Simulation summary

Within r2SCAN+D3(BJ), a neutral hafnium antisite on the platinum site (Hf$_{\mathrm{Pt}}$) in Hf$_2$PtS$_6$ (space group P$\bar{3}$m1, #164) (36-atom cell) is found to have an average displacement of first-nearest-neighbor atoms away from the defect site of 0.160 angstrom and a maximum host-atom displacement of 0.167 angstrom.
Within r2SCAN, a neutral Sc vacancy (site 2 of 2) in Sc3SiSe2 (space group C2/c) (36-atom cell) is found to have an average displacement of first-nearest-neighbor atoms away from the defect site of 0.011 angstrom and a maximum host-atom displacement of 0.074 angstrom.
Within r2SCAN, the neutral rhodium vacancy (V$_{\mathrm{Rh}}$) (site 1 of 5) in Rh$_{14}$CuAl (space group P4/mmm, #123) (32-atom cell) is found to have an average displacement of first-nearest-neighbor atoms away from the defect site of -0.032 angstrom and a maximum host-atom displacement of 0.047 angstrom.
A neutral silver antisite on the chromium site (Ag$_{\mathrm{Cr}}$) in Ag$_2$CrO$_2$ (space group P$\bar{3}$m1, #164) (35-atom cell) was studied in r2SCAN, where its average displacement of first-nearest-neighbor atoms away from the defect site equals 0.210 angstrom and its maximum host-atom displacement equals 0.218 angstrom.
A neutral tin antisite on the indium site (Sn$_{\mathrm{In}}$) (site 3 of 4) in In$_9$SnBi$_2$ (space group P4/mmm, #123) (24-atom cell) was studied in PBEsol, where its average displacement of first-nearest-neighbor atoms away from the defect site equals -0.004 angstrom and its maximum host-atom displacement equals 0.068 angstrom.
A neutral gallium antisite on the aluminum site (Ga$_{\mathrm{Al}}$) (site 1 of 2) in InGa$_4$Al$_2$N$_7$ (space group Cm, #8) (42-atom cell) was studied in r2SCAN, where its average displacement of first-nearest-neighbor atoms away from the defect site equals 0.054 angstrom and its maximum host-atom displacement equals 0.057 angstrom.
Within rev-vdW-DF2, the neutral tellurium vacancy (V$_{\mathrm{Te}}$) in HfTe$_2$ (hafnium ditelluride) (space group P$\bar{3}$m1, #164) (under -2.4% of biaxial strain in the (0001) plane, 27-atom cell) is found to have an average displacement of first-nearest-neighbor atoms away from the defect site of 0.252 angstrom and a maximum host-atom displacement of 0.253 angstrom.
Within r2SCAN, a neutral tungsten antisite on the tantalum site (W$_{\mathrm{Ta}}$) (site 1 of 3) in Ta$_3$NbW$_2$Ru$_2$ (space group Pmm2, #25) (32-atom cell) is found to have an average displacement of first-nearest-neighbor atoms away from the defect site of -0.016 angstrom and a maximum host-atom displacement of 0.026 angstrom.
The neutral antimony vacancy (V$_{\mathrm{Sb}}$) (4-fold site) in La$_2$ZrRh$_4$Sb$_3$ (space group P$\bar{4}$m2, #115) (30-atom cell) was studied in r2SCAN, where its average displacement of first-nearest-neighbor atoms away from the defect site equals -0.295 angstrom and its maximum host-atom displacement equals 0.299 angstrom.
Within r2SCAN, a neutral Sr vacancy in Sr8Rh5 (space group Pm-3m) (26-atom cell) is found to have an average displacement of first-nearest-neighbor atoms away from the defect site of 0.226 angstrom and a maximum host-atom displacement of 0.593 angstrom.
A neutral Ge-on-Pt antisite in HfPtGe (space group Pnma) (24-atom cell) was studied in r2SCAN, where its average displacement of first-nearest-neighbor atoms away from the defect site equals 0.007 angstrom and its maximum host-atom displacement equals 0.358 angstrom.
The neutral germanium vacancy (V$_{\mathrm{Ge}}$) (site 2 of 11) in SnGe$_{11}$ (space group Pm, #6) (24-atom cell) was studied in r2SCAN (remark: doubtful: a label or description may not fit the structure that was computed), where its average displacement of first-nearest-neighbor atoms away from the defect site equals -0.603 angstrom.
Within r2SCAN, the neutral zinc vacancy (V$_{\mathrm{Zn}}$) (next to 2 Ni and 8 Zn) in HfNiZn$_{11}$ (space group P$\bar{1}$, #2) (26-atom cell) is found to have an average displacement of first-nearest-neighbor atoms away from the defect site of -0.104 angstrom and a maximum host-atom displacement of 0.187 angstrom.
The neutral yttrium vacancy (V$_{\mathrm{Y}}$) in La$_2$YLu$_3$O$_9$ (space group P3m1, #156) (60-atom cell) was studied in r2SCAN, where its average displacement of first-nearest-neighbor atoms away from the defect site equals 0.051 angstrom and its maximum host-atom displacement equals 0.288 angstrom.
Within r2SCAN, the neutral selenium vacancy (V$_{\mathrm{Se}}$) (site 6 of 6) in Cd$_7$SnS$_2$Se$_6$ (space group Cm, #8) (32-atom cell) is found to have an average displacement of first-nearest-neighbor atoms away from the defect site of 0.115 angstrom and a maximum host-atom displacement of 0.149 angstrom.
A neutral As vacancy (site 1 of 2) in Sc6SbAs3S2 (space group P-1) (36-atom cell) was studied in r2SCAN, where its average displacement of first-nearest-neighbor atoms away from the defect site equals 0.040 angstrom and its maximum host-atom displacement equals 0.115 angstrom.
A neutral Al vacancy (site 6 of 6) in Al3N2As (space group P3m1) (36-atom cell) was studied in r2SCAN, where its average displacement of first-nearest-neighbor atoms away from the defect site equals 0.218 angstrom and its maximum host-atom displacement equals 2.193 angstrom.
A neutral Al vacancy (site 2 of 2) in In3GaAl2P6 (space group Pm) (24-atom cell) was studied in r2SCAN, where its average displacement of first-nearest-neighbor atoms away from the defect site equals -0.047 angstrom and its maximum host-atom displacement equals 0.315 angstrom.
The neutral molybdenum vacancy (V$_{\mathrm{Mo}}$) in MoMnGaC (space group P6$_3$mc, #186) (32-atom cell) was studied in r2SCAN, where its average displacement of first-nearest-neighbor atoms away from the defect site equals -0.032 angstrom and its maximum host-atom displacement equals 0.123 angstrom.
A neutral nitrogen antisite on the carbon site (N$_{\mathrm{C}}$) (site 1 of 2) in HfTi$_7$C$_2$N$_2$ (space group Pmm2, #25) (36-atom cell) was studied in r2SCAN, where its average displacement of first-nearest-neighbor atoms away from the defect site equals -0.022 angstrom and its maximum host-atom displacement equals 0.033 angstrom.
Within PBEsol, the neutral platinum vacancy (V$_{\mathrm{Pt}}$) in PtBi$_2$ (platinum dibismuthide) (space group P$\bar{3}$m1, #164) (27-atom cell) is found to have an average displacement of first-nearest-neighbor atoms away from the defect site of 0.146 angstrom and a maximum host-atom displacement of 0.175 angstrom.
Within HSE06, the neutral scandium vacancy (V$_{\mathrm{Sc}}$) in BaScAsO$_5$ (space group C2/c, #15) (32-atom cell) is found to have an average displacement of first-nearest-neighbor atoms away from the defect site of 0.208 angstrom and a maximum host-atom displacement of 1.126 angstrom.
Within r2SCAN, a neutral tungsten antisite on the vanadium site (W$_{\mathrm{V}}$) in V$_4$W$_5$ (space group I4/mmm, #139) (27-atom cell) is found to have an average displacement of first-nearest-neighbor atoms away from the defect site of 0.015 angstrom and a maximum host-atom displacement of 0.020 angstrom.
Within PBEsol, the neutral tellurium vacancy (V$_{\mathrm{Te}}$) (next to 3 In) in AgIn$_2$Te$_3$I (space group P1, #1) (28-atom cell) is found to have an average displacement of first-nearest-neighbor atoms away from the defect site of -0.553 angstrom and a maximum host-atom displacement of 1.034 angstrom.
A neutral O vacancy (site 3 of 3) in LiBa5Nb4O15 (space group R-3m) (25-atom cell) was studied in r2SCAN, where its average displacement of first-nearest-neighbor atoms away from the defect site equals 0.056 angstrom and its maximum host-atom displacement equals 0.123 angstrom.
A neutral silicon antisite on the ruthenium site (Si$_{\mathrm{Ru}}$) in LiTaRuSi (space group F$\bar{4}$3m, #216) (32-atom cell) was studied in r2SCAN, where its average displacement of first-nearest-neighbor atoms away from the defect site equals -0.020 angstrom and its maximum host-atom displacement equals 0.049 angstrom.
The neutral barium vacancy (V$_{\mathrm{Ba}}$) in BaSrZnWO$_6$ (space group F$\bar{4}$3m, #216) (40-atom cell) was studied in r2SCAN, where its average displacement of first-nearest-neighbor atoms away from the defect site equals 0.044 angstrom and its maximum host-atom displacement equals 0.100 angstrom.
A neutral yttrium antisite on the copper site (Y$_{\mathrm{Cu}}$) in Y$_2$Ru$_3$Cu (space group R$\bar{3}$m, #166) (24-atom cell) was studied in r2SCAN, where its average displacement of first-nearest-neighbor atoms away from the defect site equals 0.083 angstrom and its maximum host-atom displacement equals 0.119 angstrom.
A neutral copper antisite on the tin site (Cu$_{\mathrm{Sn}}$) in ZrCu$_2$Sn (space group P6$_3$/mmc, #194) (32-atom cell) was studied in r2SCAN, where its average displacement of first-nearest-neighbor atoms away from the defect site equals -0.146 angstrom and its maximum host-atom displacement equals 0.151 angstrom.
The neutral zinc vacancy (V$_{\mathrm{Zn}}$) (next to 1 S and 3 Se) in Zn$_5$SSe$_2$Te$_2$ (space group Cm, #8) (30-atom cell) was studied in r2SCAN, where its average displacement of first-nearest-neighbor atoms away from the defect site equals -0.042 angstrom and its maximum host-atom displacement equals 0.105 angstrom.
A neutral aluminum antisite on the yttrium site (Al$_{\mathrm{Y}}$) (12-fold site) in Y$_3$Co$_2$Al$_9$ (space group C2/m, #12) (28-atom cell) was studied in r2SCAN, where its average displacement of first-nearest-neighbor atoms away from the defect site equals -0.069 angstrom and its maximum host-atom displacement equals 0.158 angstrom.
Within r2SCAN, the neutral aluminum vacancy (V$_{\mathrm{Al}}$) in HfTaAl$_4$ (space group F$\bar{4}$3m, #216) (24-atom cell) is found to have an average displacement of first-nearest-neighbor atoms away from the defect site of -0.173 angstrom and a maximum host-atom displacement of 0.208 angstrom.